Calculated properties

## PbCu2TeSe2 (Cmc2_1)
r2SCAN+rVV10 results
magnetization M: 0.00 μB per atom

## omega-RuCu2Al7, (113)-oriented surface
r2SCAN results
vacuum work function: 4.38 eV

## BaAu2Sn2 (P4/nmm)
r2SCAN results
E_f: -0.64 eV atom⁻¹

## K2PbO3 (Cmc2_1), (311)-oriented surface
r2SCAN results
E_surf: 0.53 J/m²

## La3AsO (Pm-3m), (110)-oriented surface
r2SCAN+rVV10 results
remark: perhaps lowered by a distortion
E_surf: 0.79 J/m²

## BeCdSn2P4 (I-4)
r2SCAN+rVV10 results
density: 4.49 g/cm³
formation energy ΔEcp relative to the most competing phases: 23 meV per atom
cohesive energy per atom: 3.49 eV atom⁻¹

## Sr2Rh7P6 (P-42_1m)
Meep, on r2SCAN results
wire grid polariser extinction ratio (ER) at 365 nm: 23.8 dB
transmittance of the wire-grid polarizer at 365 nm: 65 %

## Ni2HfSb (P63/mmc)
r2SCAN results
cell volume per atom: 15.6 A^3/atom

## TlAlTe2 (I4/mcm)
r2SCAN+rVV10 results
density: 6.52 g/cm³
formation energy ΔEcp relative to the most competing phases: -93 meV per atom
cohesive energy per atom: 3.33 eV atom⁻¹

## SrRhF6 (P-1)
r2SCAN results
cell volume per atom: 12.7 A^3/atom

## Zr2TaGe2 (P4/mbm)
r2SCAN results
modulus of elasticity in shear: 101 GPa
E-modulus: 248 GPa

## cubic AgIn5S8
r2SCAN results
E_f: -0.73 eV atom⁻¹

## SrGa2(SeO3)4 (P-1)
r2SCAN results
r2SCAN Boltzmann-transport lattice thermal conductivity κl along the best-conducting direction at 300 K: 3.11 W/(m K)

## RbKTe (P4/nmm)
r2SCAN's bands fitted to HSE06's (with spin-orbit coupling) results
HSE06+SOC band gap of the bands used: 2.57 eV

## Ti(CO3)2 (Pa-3), temperature: 300
Boltzmann equation in r2SCAN results
Tr(κL)/3 (r2SCAN, T = 300 K): 1.38 W/(m K)
r2SCAN BTE phonon thermal conductivity κph in the direction of poorest heat conduction at 300 K: 1.38 W/(m K)
lattice thermal conductivity anisotropy ratio κ_max/κ_min at 300 K (BTE, r2SCAN): 1.00
average relative linewidth ⟨Γ/ω⟩ at 300 K from the r2SCAN phonon Boltzmann equation: 6.40 %
off-diagonal share of the lattice thermal conductivity at 300 K from r2SCAN Boltzmann transport: 45.29 %

## TiV2O4 (Cmmm)
r2SCAN+U results
theoretical Eg^dir: 0.86 eV

## CsLaZnTe3 (Cmcm)
r2SCAN results
aa component of the lattice thermal conductivity tensor at 300 K (BTE with r2SCAN force constants): 1.15 W/(m K)
phonon thermal conductivity along b at 300 K from r²SCAN Boltzmann transport calculations: 0.27 W/(m K)
κL along c at 300 K (r2SCAN-BTE): 0.63 W/(m K)
mean free path above which phonons carry half of the heat at 300 K (Boltzmann transport, r²SCAN): 8.7 nm
isotropic average of the lattice thermal conductivity tensor at 300 K without isotopic disorder (phonon Boltzmann equation, r2SCAN meta-GGA): 0.69 W/(m K)
relative weight of four-phonon processes in the scattering of heat-conducting phonons at 300 K (r2SCAN Boltzmann transport): 13.5 %

## CaAl2P2 (P6_3/mmc)
r2SCAN+rVV10 results
B0: 75 GPa

## Nb3Ge2 (P4/mbm)
r2SCAN results
B0: 187 GPa

## Ba4LaO5 (I4)
r2SCAN+rVV10 results
E_f: -2.91 eV atom⁻¹

## Sr4Nb2O9 (P2_1/c)
HSE06 results
cell volume per atom: 14.4 A^3/atom

## GdV2O4 (Fddd)
r2SCAN+U results
E_f: -2.87 eV atom⁻¹

## Zr5Si3 (I4/mcm), (101)-oriented surface
r2SCAN results
vacuum work function: 3.50 eV

## NdGaTe2 (R-3m), temperature: 300
Boltzmann equation in r2SCAN+rVV10 results
mode-averaged phonon linewidth normalized by frequency at 300 K in r2SCAN with van der Waals corrections: 4.0 %
off-diagonal share of the lattice thermal conductivity at 300 K from r2SCAN Boltzmann transport: 7.19 %